tetragonal AsGeLiMgMn<sub>2</sub> (space group P4mm) was studied in r²SCAN, where its energy above competing phases equals 86 meV/atom and its cohesive energy equals 3.20 eV/atom. The (100) facet of melilite-type Be<sub>2</sub>O<sub>7</sub>SiY<sub>2</sub> was studied in r²SCAN, where its ionization potential equals 6.0 eV.